When a Cu atom occupying a Ni lattice site in β-AlNi is calculated with DFT-PBEsol (remark: not checked against measurements), the isotropic principal value of the elastic dipole (positive if it expands the crystal) is 2.1 eV.
When Si on Zr's site in rock-salt ZrN in Fm-3m is calculated with DFT-PBEsol (remark: not checked against measurements), the isotropic principal value of the elastic dipole (positive if it expands the crystal) is -9.9 eV.
We ran RPBE on a vacancy in Cu in Fm-3m (remark: the same calculation in PBEsol missed its lab check) and found that its isotropic principal value of the elastic dipole (positive if it expands the crystal) is -3.0 eV.
We ran DFT-PBEsol on Nb on Ni's site in NiSi2 in Fm-3m (remark: not checked against measurements) and found that its isotropic principal value of the elastic dipole (positive if it expands the crystal) is 13.2 eV.
We ran RPBE on substitutional Co in face-centered cubic Rh (remark: the same calculation in PBEsol missed its lab check) and found that its isotropic principal value of the elastic dipole (positive if it expands the crystal) is -3.2 eV.
We ran hybrid DFT (HSE06) on Na in an interstitial position in diamond cubic Si (in the lowest-energy configuration along its migration path) (remark: the same calculation in r2SCAN missed its lab check) and found that its isotropic principal value of the elastic dipole (positive if it expands the crystal) (charge +1, Fermi level at the valence band top) is 8.9 eV.
We ran DFT (r2SCAN) on substitutional In in 3C-Ag (remark: the same calculation in PBEsol missed its lab check) and found that its isotropic principal value of the elastic dipole (positive if it expands the crystal) is 2.6 eV.
We ran hybrid DFT (HSE06) on a P atom occupying a Si lattice site complexed with H in an interstitial position in 3C-CSi in F-43m (lowest-energy structure taken separately for each charge) (remark: not checked against measurements) and found that its isotropic principal value of the elastic dipole (positive if it expands the crystal) (charge 0) is -0.6 eV.
When Li in an interstitial position in zinc-blende InP (in the lowest-energy configuration along its migration path) is calculated with hybrid DFT (HSE06) (remark: the same calculation in r2SCAN missed its lab check), the isotropic principal value of the elastic dipole (positive if it expands the crystal) (charge +1, Fermi level at the valence band top) is 3.5 eV.
When a Hf atom occupying a Ti lattice site in osbornite (NTi) is calculated with DFT (r2SCAN) (remark: not checked against measurements), the isotropic principal value of the elastic dipole (positive if it expands the crystal) is 9.3 eV.
When a P atom occupying an O lattice site in MgO in Fm-3m (lowest-energy structure taken separately for each charge) is calculated with DD-r²SCAN (remark: not checked against measurements), the isotropic principal value of the elastic dipole (positive if it expands the crystal) (charge -1, Fermi level at the valence band top) is 27.7 eV.
We ran DFT-PBEsol on substitutional Cu in bcc W (remark: this method missed its lab check) and found that its isotropic principal value of the elastic dipole (positive if it expands the crystal) is -6.0 eV.